DFT results

| crystal | symmetry | case | theory | remark | result | experimental value |
|---|---|---|---|---|---|---|
| W-Ta compound W2Ta | P-3m1, trigonal | (10-10)-oriented surface, 11.8 Å thick | PBEsol | doubtful: it includes the strain energy of another functional's geometry | surface energy γ 3.7 J m-2 | - |
| Nb3V | Fm-3m | - | PBE | - | incompressibility 170 GPa | - |
| Nb-V compound NbV | - | (010)-oriented film, ≈14-Å-thick layer, film plane {110} in the underlying cubic frame, outermost V exchanged for W | PBEsol | - | calculated band-gap energy 0.0 eV | - |
| In2Ga3AlSb5As | Cm, monoclinic | - | MACE-MPA-0+D3(BJ) (machine-learned potential) | - | G_Hill 23.65 GPa; Hill-averaged Young's modulus 61.70 GPa; maximum zone-centre phonon frequency ω_max of the modelled cell 310.4 cm^-1; mixing energy relative to In2Ga3AlAs6 and In2Ga3AlSb6 in the Cm structure 16.16 meV/atom; polycrystalline Poisson's ratio ν (Hill average) 0.305; Vickers hardness predicted by an empirical model 3.570 GPa | - |
| hafnium zirconium selenide (HfZr3Se8) | P-3m1, trigonal | two-dimensional (2D) nanosheet, 1-layer | LDA | - | calculated minimum direct band gap 0.318 eV | - |
| copper tin oxide (CuSnO2) | P4mm, tetragonal | two-dimensional (2D) nanosheet, 1-layer | PBEsol | doubtful | work function Φ 4.9 eV | - |
| Ni | Fm-3m | Zn substituting for Ni, 1 in 27 | PBE | - | DOS near E_F (about ±0.4 eV) 1.433 states/eV per atom; spin polarization ratio near the Fermi energy -64.16 %; largest local magnetic moment (spin contribution) 0.682 μ_B | - |
| Mn-Co compound MnCo2 | P-3m1, trigonal | (0001)-oriented surface, 11.9 Å thick | WC | doubtful: it includes the strain energy of another functional's geometry | surface energy γ 2.5 J m-2 | - |
| PbFCl-type PbFI | - | two-dimensional (2D) nanosheet, 1-layer | PBE | - | calculated minimum direct band gap 2.777 eV | - |
| distrontium cuprate | Immm, orthorhombic | Y-on-Sr substitution, 25% Y-doped | PBEsol | doubtful | DOS near E_F (about ±0.4 eV) 0.241 states/eV per atom | - |
| Hf3Si3N8 | R3 | - | PBE | - | unit-cell parameter a 9.249 Å; c-axis lattice parameter 6.713 Å | - |
| Mg3SbAs | C2/m, monoclinic | - | PBE | - | formation energy per atom -0.5 eV atom⁻¹ | - |
| In4SbAs3 | P-43m, cubic | - | optB88-vdW | doubtful: the k-mesh, or the interpolation on it, may be too coarse | G_Hill 16.74 GPa; Hill-averaged Young's modulus 44.78 GPa; polycrystalline Poisson's ratio ν (Hill average) 0.337; Vickers hardness predicted by an empirical model 2.528 GPa; longitudinal wave speed c_L in a polycrystal 3.592 km/s; transverse acoustic velocity v_T in polycrystalline form 1.779 km/s | - |
| iron | Fm-3m, cubic | (111)-oriented surface, 11.8 Å thick | LDA | doubtful | DOS near E_F (about ±0.2 eV) 1.882 states/eV per atom | - |
| hcp Cu | P63/mmc | (0001) surface, 6.3 Å film | r2SCAN | doubtful | DOS near E_F (about ±0.2 eV) 0.346 states/eV per atom | - |
| GaAlAsSb | R3m | neutral Al vacancy, under +0.8% of biaxial strain in the (0001) plane (on the ordered crystal's own axes), 28-atom cell, from the pure elements | MACE-MPA-0+D3(BJ) (machine-learned potential) | - | formation enthalpy 2.0 eV | - |
| WSiGe | Pmmn | Zr substituting for W (next to 4 Ge and 6 Si), 12.5% Zr | r2SCAN | - | unit-cell parameter a 3.291 Å; lattice constant b 8.079 Å; c-axis lattice parameter 6.584 Å; average distance from the impurity site to the 10 nearest atoms 2.717 Å; change in average atomic volume 2.406 % | - |
| Pd6Bi3SbSe4 | Cm, monoclinic | - | RPBE | - | formation energy per atom -0.4 eV atom⁻¹ | - |
| wurtzite CdTe | P63mc | (10-10) surface, 7.9 Å film | PBE | doubtful: it includes the strain energy of another functional's geometry | surface energy γ 0.2 J m-2 | - |
| barium zirconium titanium oxide (Ba2ZrTiO6) | Fm-3m, cubic | - | r2SCAN | - | relative permittivity ε_r (electronic contribution, averaged over directions) 5.128; n_avg (long-wavelength limit, mean over directions) 2.265; birefringence Δn (n_e − n_o) 0.000 | - |
| zirconium titanium nitride (ZrTi2N3) | P-3m1, trigonal | (10-10)-oriented surface, 5.3 Å thick | PBEsol | - | DOS near E_F (about ±0.2 eV) 0.539 states/eV per atom | - |
| rock-salt potassium iodide | - | (001)-oriented surface, 14.0 Å thick | PBE | - | valence band maximum below the vacuum level 5.7 eV | KI (Fm-3m): ionisation energy = 7.3 eV (photoemission threshold) |
| In2SeS | P3m1, trigonal | two-dimensional (2D) nanosheet, number of layers: 3 | HSE06@PBE | doubtful | valence band maximum below the vacuum level 6.2 eV | - |
| hexagonal close-packed iridium | - | neutral native Ir interstitial, 36-atom host supercell, chemical potentials taken from the elemental phases | PET-OMat-S (machine-learned potential) | - | formation enthalpy 8.9 eV | - |
| calcium copper oxychloride | I4/mmm, tetragonal | (100)-oriented surface, 9.5 Å thick | LDA | - | work function Φ 4.7 eV | - |
| GaAl4As5 | Cm | (010) surface, 6.0 Å film | r2SCAN | - | surface energy γ 0.9 J m-2 | - |
| Ga2AlAs2Sb | P1, triclinic | neutral missing Ga atom (site 3 of 4), 24-atom host supercell, chemical potentials taken from the elemental phases | r2SCAN | doubtful: it includes the strain energy of another functional's geometry | formation enthalpy 3.5 eV | - |
| barium lead titanium oxide (Ba2PbTiO6) | Cm, monoclinic | neutral missing Ba atom, 30-atom host supercell, chemical potentials taken from the elemental phases | PBE | - | formation enthalpy 8.4 eV | - |
| cesium hexachloroiridate | Fm-3m, cubic | (111)-oriented surface, 17.5 Å thick | PBEsol | - | surface energy γ 0.1 J m-2 | - |
| Al6As4BiSb | C222 | - | PBEsol | - | hole effective mass m_h* harmonically averaged over directions 0.172 m₀; G_Hill 33.57 GPa; Hill-averaged Young's modulus 85.45 GPa; maximum zone-centre phonon frequency ω_max of the modelled cell 361.8 cm^-1; mixing energy relative to Al3As2Bi and Al3As2Sb in the I-4m2 structure 0.596 meV/atom | - |
| PtAsCu6 | Fm-3m, cubic | Hg-on-Pt substitution, 1 of 4 replaced | PBE | doubtful | substitution energy 1.4 eV | - |
| CdIn2Se4 | P-42m | neutral In-on-Cd antisite, 28-atom cell, from the pure elements | PBEsol | - | formation enthalpy 0.7 eV | - |